DFT results

* Pt4PrB in P6/mmm, no. 191: r²SCAN N(E_F) including spin-orbit coupling 0.31 per eV per atom
* Ni3La4Sb8 in P-4m2, no. 115: r2SCAN+rVV10 N(E_F) including spin-orbit coupling 0.61 per eV per atom
* Sn2In3CoY3 in P-62m, no. 189: r²SCAN N(E_F) including spin-orbit coupling 0.26 per eV per atom
* MgZn4Sn in F-43m: r²SCAN N(E_F) including spin-orbit coupling 0.32 per eV per atom